## cubic HfZrV4 intermetallic (F-43m, no. 216), neutral vanadium vacancy defect, 24 atoms/cell
PBEsol results
density of states N(E) averaged over approximately EF ± 0.4 eV: 1.642 states/eV per atom

## monoclinic Sr3Al2Sn4 intermetallic (C2/m, no. 12)
PBEsol results
density of states N(E) averaged over approximately EF ± 0.4 eV: 0.249 states/eV per atom

## monoclinic Nb5W2Mo5 intermetallic (C2/m, no. 12)
PBEsol results
density of states N(E) averaged over approximately EF ± 0.4 eV: 0.596 states/eV per atom

## orthorhombic calcium lanthanum copper silicide (Ca2LaCu4Si4) (Immm, no. 71), neutral Cu vacancy defect (4-fold site), 33 atoms/cell
LDA results
density of states N(E) averaged over approximately EF ± 0.4 eV: 0.467 states/eV per atom

## Ca2ZnGa3Al4 (P-4m2), neutral Ga interstitial, 30-atom cell
r2SCAN results
density of states N(E) averaged over approximately EF ± 0.4 eV: 0.256 states/eV per atom

## orthorhombic barium silver gallium germanide (Ba2AgGa4Ge3) (C222, no. 21), Ga-site Tl (site 1 of 3), sublattice concentration 1/12
HISS results
density of states N(E) averaged over approximately EF ± 0.4 eV: 0.271 states/eV per atom

## TiAl3-type Pd3In (I4/mmm, no. 139)
HSE06 results
remark: doubtful: the average over energy may be far from the value at the Fermi level itself, and can even change the other way
density of states N(E) averaged over approximately EF ± 0.4 eV: 0.289 states/eV per atom

## Hf5Ta2C7 (C2/m), B substituting for C (site 4 of 4), 1 in 21
HSE06 results
density of states N(E) averaged over approximately EF ± 0.4 eV: 0.172 states/eV per atom

## tetragonal HfZr2Ga2 intermetallic (P4/mbm, no. 127), Ga-site Al, sublattice concentration 1/12
PBEsol results
density of states N(E) averaged over approximately EF ± 0.4 eV: 1.021 states/eV per atom

## CsCl-type ruthenium monosilicide, Si-site In, sublattice concentration 1/16
r2SCAN+SOC results
density of states N(E) averaged over approximately EF ± 0.4 eV: 0.138 states/eV per atom

## hexagonal tantalum indium boride (Ta3InB2) (P6_3/mmc, no. 194), Ta-site Nb (3-fold site), sublattice concentration 1/18
LDA results
density of states N(E) averaged over approximately EF ± 0.4 eV: 0.299 states/eV per atom

## hexagonal Ba4SrGaAl5 intermetallic (P-6m2, no. 187), neutral Ga vacancy defect, 44 atoms/cell
HISS results
density of states N(E) averaged over approximately EF ± 0.4 eV: 0.466 states/eV per atom

## tetragonal Mo5Cr4 intermetallic (I4/mmm, no. 139), neutral Mo vacancy defect (8-fold site), 27 atoms/cell
HISS results
density of states N(E) averaged over approximately EF ± 0.4 eV: 0.516 states/eV per atom

## orthorhombic Mg2Rh3In intermetallic (Cmmm, no. 65), neutral In vacancy defect, 54 atoms/cell
r2SCAN results
density of states N(E) averaged over approximately EF ± 0.4 eV: 0.556 states/eV per atom

## tetragonal MnRh2In intermetallic (P4/mmm, no. 123), In-site Pb, -1% (001) epitaxial strain, dopant fraction 1/8
BEEF-vdW results
density of states N(E) averaged over approximately EF ± 0.4 eV: 0.565 states/eV per atom
spin polarization ratio near the Fermi energy: 59.62 %
total magnetic moment per cell: 35.45 Bohr magnetons
maximum atom-resolved spin moment: 3.631 Bohr magnetons

## AgCu5P (P4/mmm)
PBEsol results
density of states N(E) averaged over approximately EF ± 0.4 eV: 0.348 states/eV per atom